DFT results

Formula	Space group	System	Theory	Mean strain normal to the load axis [%]
alpha-AgGaO2	-	[11-20] axis strained uniaxially by +2%	HSE06	-0.439
Zn2STe	P-4m2	-1.6% uniaxial strain along [001]	r2SCAN	0.545
ordered Ga1.5Al0.5NP	P3m1	[11-20] axis strained uniaxially by +0.75%	PBEsol	-0.214
RuPd5 intermetallic	P-62m	[11-20] axis strained uniaxially by +1.5%	r2SCAN	-0.518
LiNbO3-type ZnTiO3	R3c	-4.5% uniaxial strain along [0001]	r2SCAN	1.134
BaSnF6	R-3m	-1% uniaxial strain along [11-20]	r2SCAN	0.308
RuIn3 intermetallic	P42/mnm	[110] axis strained uniaxially by +0.8%	r2SCAN	-0.242
Al2As3B	P3m1	[0001] axis strained uniaxially by -1%	r2SCAN	0.223